{"compound": "LiMoOsAl", "space_group": "F-43m", "system": "-1.2% biaxial strain in the (001) plane", "method": "DFT-HSE06", "lowest optical phonon at the zone centre (negative if imaginary) [cm⁻¹]": 177.8}
{"compound": "Al7P6Sb", "space_group": "R3m", "method": "DFT-r2SCAN", "lowest optical phonon at the zone centre (negative if imaginary) [cm⁻¹]": 45.51}
{"compound": "Cs2BaCaZnSe4", "space_group": "Cm", "system": "+3% biaxial strain in the (010) plane, other dimensions held", "method": "DFT-PBEsol", "lowest optical phonon at the zone centre (negative if imaginary) [cm⁻¹]": 21.91, "mean electronic relative permittivity": 4.472, "long-wavelength refractive index (mean over directions)": 2.115}
{"compound": "GeS2", "space_group": "I-42d", "system": "+3% biaxial strain in the (001) plane", "method": "PET-OMat-S (machine-learned potential)", "lowest optical phonon at the zone centre (negative if imaginary) [cm⁻¹]": 94.44}
{"compound": "MgCoB", "space_group": "P4/nmm", "method": "DFT-PBEsol", "lowest optical phonon at the zone centre (negative if imaginary) [cm⁻¹]": 203.8, "resistivity from phonons at 300 K (in the basal plane) [μΩ cm]": 10.31, "resistivity from phonons at 300 K (along c) [μΩ cm]": 26.58, "electron-phonon coupling constant λ": 0.198, "electrons' mean free path at 300 K [nm]": 15.56}
{"compound": "ZrWSe4", "space_group": "P2/m", "method": "rVV10", "lowest optical phonon at the zone centre (negative if imaginary) [cm⁻¹]": 64.04}
{"compound": "Sc2GeC", "space_group": "P6_3/mmc", "method": "DFT-PBEsol", "lowest optical phonon at the zone centre (negative if imaginary) [cm⁻¹]": 84.10}
{"compound": "Mg2Hg2Se3Te", "space_group": "R3m", "system": "+2% biaxial strain in the (11-20) plane", "method": "vdW-DF3-opt2", "lowest optical phonon at the zone centre (negative if imaginary) [cm⁻¹]": 17.86}
{"compound": "W3Mo5", "space_group": "P-4m2", "method": "EAM (force field)", "lowest optical phonon at the zone centre (negative if imaginary) [cm⁻¹]": 127.4}
{"compound": "Al2Ga2P2NSb", "space_group": "Pmm2", "method": "PET-OMAD-S (machine-learned potential)", "lowest optical phonon at the zone centre (negative if imaginary) [cm⁻¹]": 65.80}
{"compound": "SrCa4CdS6", "space_group": "C2/m", "method": "DFT-r2SCAN", "lowest optical phonon at the zone centre (negative if imaginary) [cm⁻¹]": 64.15}
{"compound": "IrCu2Al4", "space_group": "Cmmm", "method": "DFT (LDA)", "lowest optical phonon at the zone centre (negative if imaginary) [cm⁻¹]": 99.72}
{"compound": "WMo3Te8", "space_group": "Imm2", "system": "+3% biaxial strain in the (010) plane", "method": "r²SCAN+rVV10", "lowest optical phonon at the zone centre (negative if imaginary) [cm⁻¹]": 22.51}
{"compound": "ScPdP", "space_group": "P-62m", "method": "DFT-PBEsol", "lowest optical phonon at the zone centre (negative if imaginary) [cm⁻¹]": 93.39}
{"compound": "CsMg4Bi3", "space_group": "P4/mmm", "method": "DFT-r2SCAN", "lowest optical phonon at the zone centre (negative if imaginary) [cm⁻¹]": 39.08}
{"compound": "NaCdPTe4", "space_group": "I-4", "method": "DFT-r2SCAN", "lowest optical phonon at the zone centre (negative if imaginary) [cm⁻¹]": 15.56, "mean electronic relative permittivity": 6.091, "long-wavelength refractive index (mean over directions)": 2.468}
{"compound": "PbCdS2", "space_group": "P3m1", "method": "rVV10", "lowest optical phonon at the zone centre (negative if imaginary) [cm⁻¹]": 17.62}
{"compound": "MgCd4Te5", "space_group": "I-4m2", "system": "-3% biaxial strain in the (001) plane, other dimensions held", "method": "PET-OMat-S (machine-learned potential)", "lowest optical phonon at the zone centre (negative if imaginary) [cm⁻¹]": 25.16}
{"compound": "Ni2In3", "space_group": "P-3m1", "system": "+1.6% uniaxial strain along [11-20]", "method": "DFT-HSE06", "lowest optical phonon at the zone centre (negative if imaginary) [cm⁻¹]": 108.1}
{"compound": "YIn3GaN5", "space_group": "R3m", "method": "DFT-r2SCAN", "lowest optical phonon at the zone centre (negative if imaginary) [cm⁻¹]": 39.64, "mean lattice thermal conductivity at 300 K [W/(m K)]": 29.92, "lattice thermal conductivity across the c axis at 300 K [W/(m K)]": 36.67, "mean lattice thermal conductivity at 300 K with a single isotope of each element [W/(m K)]": 30.27}
{"compound": "GaBrI2", "space_group": "P-1", "system": "at 2 GPa", "method": "r²SCAN+D3(BJ)", "lowest optical phonon at the zone centre (negative if imaginary) [cm⁻¹]": 34.64}
{"compound": "La2P", "space_group": "Pnnm", "method": "DFT-PBEsol", "lowest optical phonon at the zone centre (negative if imaginary) [cm⁻¹]": 47.24, "electron-phonon coupling constant λ": 0.603, "electrons' mean free path at 300 K [nm]": 2.205}
{"compound": "Mg2SeTe", "space_group": "R-3m", "method": "PET-MAD-S 1.6+D3(BJ) (machine-learned potential)", "lowest optical phonon at the zone centre (negative if imaginary) [cm⁻¹]": 86.23, "mean lattice thermal conductivity at 300 K [W/(m K)]": 3.454, "lattice thermal conductivity across the c axis at 300 K [W/(m K)]": 3.369, "lattice thermal conductivity along the c axis at 300 K [W/(m K)]": 3.625, "mean lattice thermal conductivity at 300 K with a single isotope of each element [W/(m K)]": 3.511}
{"compound": "BaW2O6", "space_group": "C2/m", "method": "PET-MAD-S 1.6 (machine-learned potential)", "lowest optical phonon at the zone centre (negative if imaginary) [cm⁻¹]": 83.61}
{"compound": "Te2Se", "space_group": "P6_3mc", "system": "+3% uniaxial strain along [1-100], other dimensions held", "method": "r²SCAN+D3(BJ)", "lowest optical phonon at the zone centre (negative if imaginary) [cm⁻¹]": 18.04}
{"compound": "CuZn2Ga", "space_group": "Pmm2", "method": "PET-OMAD-S (machine-learned potential)", "lowest optical phonon at the zone centre (negative if imaginary) [cm⁻¹]": 74.63}
{"compound": "rock-salt CdS", "system": "+3% uniaxial strain along [001]", "method": "DFT-HSE06", "lowest optical phonon at the zone centre (negative if imaginary) [cm⁻¹]": 36.66}
{"compound": "Ru3Co2Al5", "space_group": "P2/m", "method": "DFT-PBEsol", "lowest optical phonon at the zone centre (negative if imaginary) [cm⁻¹]": 140.9, "electron-phonon coupling constant λ": 0.258, "electrons' mean free path at 300 K [nm]": 10.58}
{"compound": "Sn2GeSi", "space_group": "P-6m2", "method": "DFT-HSE06", "lowest optical phonon at the zone centre (negative if imaginary) [cm⁻¹]": 39.61}
{"compound": "TiZnNi6", "space_group": "Cmmm", "system": "on the lattice of ZrTiNi6", "method": "SevenNet-0 (machine-learned potential)", "lowest optical phonon at the zone centre (negative if imaginary) [cm⁻¹]": 90.71}
{"compound": "Sc3AlN4", "space_group": "Pm-3m", "system": "at 2 GPa", "method": "DFT-r2SCAN", "lowest optical phonon at the zone centre (negative if imaginary) [cm⁻¹]": -115.6}
{"compound": "MgHf2Au3", "space_group": "P4/mmm", "system": "at 2.5 GPa", "method": "DFT-r2SCAN", "lowest optical phonon at the zone centre (negative if imaginary) [cm⁻¹]": 53.49}